DFT results

With r2SCAN, we obtain for trigonal Mg1 O6 Pd1 Te1 (No. 163) a distance to the next valence band of 0.00 eV. Calculations on Ca2Au3Al5 (Cmc21) with r2SCAN yield a states at the Fermi level of 0.35 per eV per atom. Calculations on the 119Sn Mössbauer parameters of rhombohedral Rh3 Sn1 Sr2 (No. 166) with r2SCAN yield an isomer shift against CaSnO3 or SnO2 (Sn) of 1.60 mm/s, a quadrupole splitting (Sn) of 1.00 mm/s, a field gradient Vzz (Sn) of -12.1 ×10²¹ V/m² and a field gradient's asymmetry (Sn) of 0.00. Calculations on orthorhombic B2 Fr2 S5 (No. 63) with HSE06 yield a calculated band gap of 3.55 eV. With r2SCAN, we obtain for tetragonal Ga3 In1 La2 Pt4 (No. 115) an electrons per atom (filled shells, La 5d) of 1.9, a band centre from the Fermi level (filled shells, La 5d) of -2.74 eV, an electrons per atom (filled shells, La 4f) of 0.2, a band centre from the Fermi level (filled shells, La 4f) of -2.01 eV, an electrons per atom (filled shells, Pt 5d) of 9.0 and a band centre from the Fermi level (filled shells, Pt 5d) of -3.48 eV. With r²SCAN+rVV10, we obtain for monoclinic Se2 Te4 V3 (No. 12) a plasma frequency of 2.37 eV, a rms Fermi velocity of 3.99 ×10⁵ m/s, a resistivity times mean free path of 38.4 ×10⁻¹⁶ Ω m², a lowest plasma frequency of 1.18 eV, a highest plasma frequency of 3.05 eV and a resistivity times mean free path along best axis of 24.2 ×10⁻¹⁶ Ω m². With r²SCAN+rVV10, we obtain for trigonal I1 La1 Ni1 (No. 164) a formation energy of -0.96 eV/atom. With r2SCAN, we obtain for ScRe2 (P63/mmc) a nearest neighbours (Re–Re) of 2.55 Å and a nearest neighbours (Sc–Re) of 3.05 Å. With HSE06, we obtain for rhombohedral Ga1 O12 Tc3 (No. 161) a calculated least direct gap of 4.78 eV and a calculated band gap with spin-orbit coupling of 4.77 eV. Calculations on Ti3NiO (Cmcm) with r2SCAN yield a formation energy of -1.38 eV/atom. Calculations on the 119Sn Mössbauer parameters of rhombohedral Cl6 In1 Li1 Sn2 (No. 146) with r²SCAN+rVV10 yield a mean isomer shift against CaSnO3 or SnO2 of 3.91 mm/s. Calculations on 1T-TiSeS with r²SCAN+rVV10 yield an elastic constant (C11) of 132 GPa, an elastic constant (C12) of 29.1 GPa, an elastic constant (C13) of 11.2 GPa, an elastic constant (C33) of 41.5 GPa, an elastic constant (C44) of 13.0 GPa and an elastic constant (C14) of -3.5 GPa. Calculations on orthorhombic Au4 Cl3 I1 (No. 35) with r²SCAN+rVV10 yield a hole mass (along a) of 0.40 m_e, a hole mass (along b) of 0.58 m_e and a hole mass (along c) of 15 m_e. With r²SCAN+rVV10, we obtain for Ca2PtAl (R3m) an interband ε2 (3 eV) of 2.7 and an interband ε2 (5 eV) of 4.2. With r2SCAN, we obtain for tetragonal Ag1 Cu1 O1 Te1 (No. 129) a states at the Fermi level per eV per atom of its element (Ag 4d) of 0.15, a states at the Fermi level per eV per atom of its element (Cu 3d) of 0.17, a states at the Fermi level per eV per atom of its element (O 2p) of 0.18, a states at the Fermi level per eV per atom of its element (Te 5s) of 0.007 and a states at the Fermi level per eV per atom of its element (Te 5p) of 0.84. With r2SCAN, we obtain for monoclinic Al1 Hf1 Pt3 (No. 12) a permittivity at 633 nm (ε1) of 2.2 and a permittivity at 633 nm (ε2) of 20.